{"compound": "Ni3Pt3Ti2", "space_group": "Pmmm", "system": "-1% uniaxial deformation along [010]", "method": "r2SCAN", "longest distance from Pt to its first shell of neighbours [Å]": 2.723, "mean transverse strain [%]": 0.350}
{"compound": "AgMn2Ta3", "space_group": "P4/mmm", "method": "SG4", "volume [Å³ per atom]": 15.1}
{"compound": "Zn3Cd2STe4", "space_group": "R3m", "system": "+6.75% [1-100]/[11-20] shear strain", "method": "Stillinger-Weber (force field)", "energy relative to the unstrained cell [meV/atom]": 8.549, "shear stress [GPa]": 1.489}
{"compound": "W2S3Se", "space_group": "Cm", "system": "+2.4% biaxial strain in the (100) plane, other dimensions held", "method": "GFN1-xTB (tight binding)", "remark": "doubtful: it relaxed to a cell whose proportions differ from the given one's by over 8%", "hole mass (harmonic mean over directions) [m_e]": 0.592, "energy relative to the unstrained cell [meV/atom]": 14.03, "mean in-plane stress, positive in tension [GPa]": 5.160}
{"compound": "TaSn3SSe7", "space_group": "P3m1", "system": "+1% biaxial strain in the (0001) plane", "method": "r²SCAN+D3(BJ)", "volume [Å³ per atom]": 25.1}
{"compound": "W5Ta4Hf", "space_group": "P4/mmm", "method": "PET-OMAD-S (machine-learned potential)", "formation energy [eV per atom]": -0.02}
{"compound": "Mn3Ge", "space_group": "Pm-3m", "system": "+1.5% [001]/[110] shear strain", "method": "mBEEF", "net magnetic moment [μB per atom]": 1.77, "experiment": "unstrained Mn3Ge (D0_22, I4/mmm): saturation moment per atom = 0.23 μB (298 K, composition Mn3.4Ge)"}
{"compound": "Pt4Ta3", "space_group": "I4/mmm", "method": "PET-OMAD-S (machine-learned potential)", "volume [Å³ per atom]": 16.2}
{"compound": "TaPCl", "space_group": "Cm", "method": "LDA", "remark": "doubtful: it includes the strain energy of another functional's geometry", "formation energy [eV per atom]": -0.76}
{"compound": "Ga2Au2ZrMg2", "space_group": "R-3m", "method": "SCAN+rVV10", "computed band gap [eV]": 0.00}
{"compound": "beta-tin Si", "space_group": "I41/amd", "method": "r2SCAN", "reflectance at 589 nm [%]": 64.16, "refractive index at 589 nm": 3.572, "refractive index at 193 nm": 0.520, "extinction coefficient at 193 nm": 2.901, "experiment": "Si (Fd-3m): refractive index = 3.42 (at 4000 nm)"}
{"compound": "PtTaTe5", "space_group": "Cmcm", "system": "ε_biax = +1.5% in the (010) plane", "method": "r²SCAN+D3(BJ)", "lattice constant a [Å]": 3.799, "lattice constant b [Å]": 13.37, "lattice constant c [Å]": 15.73, "density [g/cm³]": 8.426, "mean distance to the nearest neighbour [Å]": 2.734, "shortest distance from Ta to its first shell of neighbours [Å]": 2.837}
{"compound": "Ga4Rh2Zr3", "space_group": "P-6", "system": "16 GPa", "method": "PBEsol", "volume [Å³ per atom]": 15.4}
{"compound": "Al6Rh2IrCo2Ru", "space_group": "Pmm2", "method": "TM", "remark": "doubtful: it includes the strain energy of another functional's geometry", "formation energy [eV per atom]": -0.84}
{"compound": "Sb2SeS2", "system": "2D form", "method": "r2SCAN", "computed smallest direct gap [eV]": 1.423}
{"compound": "Rh4FeZr", "space_group": "F-43m", "method": "GAM", "density of states within about 0.2 eV of the Fermi level [states/eV per atom]": 1.214, "spin polarisation near the Fermi level [%]": -42.64, "largest spin moment on one atom [μB]": 3.414}